First-principles data

transition-state theory on rev-vdW-DF2//r2SCAN+rVV10 predicts that H2O adsorbed on a full inhibitor layer of aniline (bound by aniline → C6H6N* + ½ H2; 5.4 per nm²) on Cu (111), bare (10 Pa gas pressure, 1.48 nm² cell) (remark: r2SCAN+rVV10 missed its lab check on layers' densities and losses; the reference surface relaxed to a lower form) has a log10 of the equilibrium fractional coverage of the molecular (non-dissociated) precursor state at 250 °C, ignoring its reactions of -12.7.

LAK on r2SCAN geometries gives an In atom (neighbours O at 2.12, 2.20, 2.22, 2.25, 2.28 and 2.33 Å; nearest metal Zn at 3.15 Å; 4.9 Å from the defect) at an O vacancy (charge +1; the missing O was bonded to 2 In and 2 Ga; nearest metals In at 2.0 Å, In at 2.4 Å, Ga at 2.4 Å, Ga at 2.7 Å and Zn at 3.1 Å) in a-In–Ga–Zn–O with cation ratio In:Ga:Zn = 2:3:1 (remark: not checked against measurements; a learned potential made the glass; it may ionize in a larger cell; the isotropic part lacks core polarization; this form is never the stable one in HSE06) an isotropic hyperfine constant A_iso of ¹¹⁵In of 117 MHz, a principal value of A(¹¹⁵In) with the smallest magnitude of 116 MHz, an intermediate-magnitude principal value of the ¹¹⁵In hyperfine tensor of 116 MHz and a strongest principal hyperfine coupling to the indium-115 nucleus of 120 MHz.

RPBE-D3//r2SCAN+rVV10 predicts that GaMe3 adsorbed on bare GaN(10-10) (coverage 1.01 per nm², reacted: split into GaCH3 (on Ga and N) and 2 × CH3 (on Ga), 2 Ga-C bonds opened) (remark: not checked against measurements; other products may be lower) has a reactive adsorption energy from the gas (negative if exothermic) of -2.37 eV.

PBEsol (partly with r2SCAN force constants) + T-matrix and Boltzmann transport gives a Pd dopant on an Al site in α-Al2O3 (+1 charge state, 1 × 10²⁰ defects per cm³, excluding scattering by free carriers, isotropic average) (remark: the same calculation in r2SCAN missed its lab check on dopants that give free carriers) a lattice thermal conductivity κL at 300 K in the mass-only approximation for defect scattering of 28.8 W/mK.